Task: estimate the HSE06 result for CaLaAu4 (Imm2).
Answer: cell volume per atom 24 Å³/atom

Task: estimate the r2SCAN+D3(BJ) result for Zn$_{2}$SCl$_{2}$ (P-3m1).
Answer: cell volume per atom 19 Å³/atom

Task: estimate the PBEsol result for BaScSiF (P4/nmm).
Answer: cell volume per atom 24 Å³/atom

Task: estimate the rVV10 result for BiSb$_{3}$S$_{4}$TeSe (Cm).
Answer: cell volume per atom 28 Å³/atom